Cu1 Ni2 Sn1 [P4/mmm], neutral V_Ni, periodic cell with 32 atoms
functional: DFT (r2SCAN)
mean outward displacement of first-shell atoms from the defect site: -0.003 Å
maximum host-atom displacement Δr_max: 0.078 Å

Co4 Hf3 Zr1 [R-3m], neutral Co_Zr, periodic cell with 32 atoms
functional: DFT (r2SCAN)
mean outward displacement of first-shell atoms from the defect site: -0.002 Å
maximum host-atom displacement Δr_max: 0.109 Å

BaIr2Sn2 [I4/mmm], neutral Sn vacancy, 25-atom cell
functional: DFT (r2SCAN)
mean outward displacement of first-shell atoms from the defect site: -0.352 Å
maximum host-atom displacement Δr_max: 0.369 Å

Ba3 Mg8 Sr1 [P3m1], neutral Sr_Ba (next to 3 Ba, 12 Mg and 1 Sr), periodic cell with 36 atoms
functional: DFT (r2SCAN)
mean outward displacement of first-shell atoms from the defect site: -0.027 Å
maximum host-atom displacement Δr_max: 0.049 Å

Al2 In1 Ir3 [P4/mmm], neutral Ir_Al, periodic cell with 24 atoms
functional: DFT (r2SCAN)
mean outward displacement of first-shell atoms from the defect site: 0.040 Å
maximum host-atom displacement Δr_max: 0.060 Å

Bi3 In4 [R-3], neutral V_In (site 2 of 3), periodic cell with 28 atoms
functional: DFT (r2SCAN)
mean outward displacement of first-shell atoms from the defect site: 0.011 Å
maximum host-atom displacement Δr_max: 0.729 Å

Pt3Cu2Al10 [C2/m], neutral Pt-on-Al antisite (site 1 of 5), 45-atom cell
functional: DFT (r2SCAN)
mean outward displacement of first-shell atoms from the defect site: 0.005 Å
maximum host-atom displacement Δr_max: 0.133 Å

Pd13 Pt3 [Amm2], neutral V_Pd (site 7 of 7), periodic cell with 32 atoms
functional: DFT (r2SCAN)
mean outward displacement of first-shell atoms from the defect site: -0.058 Å
maximum host-atom displacement Δr_max: 0.074 Å

Al1 Pd1 Pt2 [Fmmm], neutral Pd_Pt (12-fold site), periodic cell with 32 atoms
functional: DFT (r2SCAN)
mean outward displacement of first-shell atoms from the defect site: 0.001 Å
maximum host-atom displacement Δr_max: 0.011 Å

Pt7 Ru5 [Cm], neutral V_Pt (site 4 of 7), periodic cell with 36 atoms
functional: DFT (r2SCAN)
mean outward displacement of first-shell atoms from the defect site: -0.056 Å
maximum host-atom displacement Δr_max: 0.128 Å

Hg1 Se2 Te1 [C2/m], neutral V_Te, periodic cell with 36 atoms
functional: r2SCAN+D3(BJ)
mean outward displacement of first-shell atoms from the defect site: -0.102 Å
maximum host-atom displacement Δr_max: 0.313 Å

Co1 P1 Sc1 [P31m], neutral V_Co, periodic cell with 27 atoms
functional: DFT (r2SCAN)
mean outward displacement of first-shell atoms from the defect site: 0.004 Å
maximum host-atom displacement Δr_max: 0.140 Å

Bi1 C2 Ge1 Ti4 [P-6m2], neutral Ti_Bi, periodic cell with 32 atoms
functional: DFT (r2SCAN)
mean outward displacement of first-shell atoms from the defect site: -0.013 Å
maximum host-atom displacement Δr_max: 0.050 Å

Rb2Zn3S4 [Ibam], neutral Rb vacancy, 36-atom cell
functional: DFT (r2SCAN)
remark: doubtful: the result may have an error that comes from the set-up or the analysis
mean outward displacement of first-shell atoms from the defect site: -0.043 Å

Na4 Np1 O5 [I4/m], neutral Np_Na, periodic cell with 30 atoms
functional: DFT (PBEsol)
mean outward displacement of first-shell atoms from the defect site: -0.240 Å
maximum host-atom displacement Δr_max: 0.409 Å

Al3 Co3 Ti2 [P4mm], neutral V_Al (12-fold site), periodic cell with 32 atoms
functional: DFT (r2SCAN)
mean outward displacement of first-shell atoms from the defect site: -0.018 Å
maximum host-atom displacement Δr_max: 0.124 Å

Cu1 Sc1 Se1 Sr1 Te2 [Cmcm], neutral Sc_Sr, periodic cell with 36 atoms
functional: DFT (PBEsol)
mean outward displacement of first-shell atoms from the defect site: -0.119 Å
maximum host-atom displacement Δr_max: 0.163 Å

TaNbCo4 [P-6m2], neutral Co vacancy (site 3 of 3), 36-atom cell
functional: DFT (r2SCAN)
mean outward displacement of first-shell atoms from the defect site: -0.066 Å
maximum host-atom displacement Δr_max: 0.100 Å

Ge3 N8 Si2 Sn1 [C2/m], neutral Si_Ge (6-fold site), periodic cell with 28 atoms
functional: DFT (PBEsol)
mean outward displacement of first-shell atoms from the defect site: -0.062 Å
maximum host-atom displacement Δr_max: 0.069 Å

PtNi2Cu3 [Cm], neutral Pt-on-Cu antisite (site 3 of 3), 36-atom cell
functional: DFT (PBEsol)
mean outward displacement of first-shell atoms from the defect site: 0.031 Å
maximum host-atom displacement Δr_max: 0.063 Å

Ba2 O6 Sr1 U1 [R-3], neutral Sr_Ba, periodic cell with 30 atoms
functional: DFT (PBEsol)
mean outward displacement of first-shell atoms from the defect site: -0.145 Å
maximum host-atom displacement Δr_max: 0.151 Å

Ca4Au3Sb [I4/mmm], neutral Sb-on-Au antisite (8-fold site), 32-atom cell
functional: DFT (r2SCAN)
mean outward displacement of first-shell atoms from the defect site: 0.043 Å
maximum host-atom displacement Δr_max: 0.210 Å

Mo2 W5 [R-3m], neutral W_Mo, periodic cell with 28 atoms
functional: DFT (r2SCAN)
mean outward displacement of first-shell atoms from the defect site: 0.002 Å
maximum host-atom displacement Δr_max: 0.003 Å

Si1 Sn1 Te2 Zr2 [P-4m2], neutral V_Te, periodic cell with 24 atoms
functional: DFT (r2SCAN)
mean outward displacement of first-shell atoms from the defect site: -0.023 Å
maximum host-atom displacement Δr_max: 0.085 Å

Nb2CP MAX phase, neutral V_P, periodic cell with 32 atoms
functional: DFT (r2SCAN)
mean outward displacement of first-shell atoms from the defect site: 0.041 Å
maximum host-atom displacement Δr_max: 0.052 Å

Ir1 Pt7 [Fm-3m], neutral V_Ir, periodic cell with 32 atoms
functional: DFT (r2SCAN)
mean outward displacement of first-shell atoms from the defect site: -0.025 Å
maximum host-atom displacement Δr_max: 0.025 Å

Ba1 Bi2 Pd4 [P4_2/mnm], neutral V_Bi, periodic cell with 28 atoms
functional: DFT (r2SCAN)
mean outward displacement of first-shell atoms from the defect site: 0.113 Å
maximum host-atom displacement Δr_max: 1.536 Å

InAl3P2Sb2 [P3m1], neutral In-on-P antisite (next to 3 Al and 1 In), 32-atom cell
functional: DFT (r2SCAN)
mean outward displacement of first-shell atoms from the defect site: 0.184 Å
maximum host-atom displacement Δr_max: 0.232 Å

In6GaP4As3 [P1], neutral In vacancy (site 1 of 6), 28-atom cell
functional: DFT (r2SCAN)
mean outward displacement of first-shell atoms from the defect site: -0.718 Å
maximum host-atom displacement Δr_max: 2.439 Å

Nb5 W2 [I4/mmm], neutral V_Nb (site 1 of 3), periodic cell with 35 atoms
functional: DFT (r2SCAN)
mean outward displacement of first-shell atoms from the defect site: -0.085 Å
maximum host-atom displacement Δr_max: 0.088 Å

Al1 Cu1 Mg14 [P-6m2], neutral Al_Mg (next to 12 Mg), periodic cell with 48 atoms
functional: DFT (r2SCAN)
mean outward displacement of first-shell atoms from the defect site: -0.035 Å
maximum host-atom displacement Δr_max: 0.050 Å

Bi1 In1 Ni2 O6 [R3], neutral V_Ni (site 1 of 2), periodic cell with 40 atoms
functional: DFT (r2SCAN)
mean outward displacement of first-shell atoms from the defect site: 0.139 Å
maximum host-atom displacement Δr_max: 0.511 Å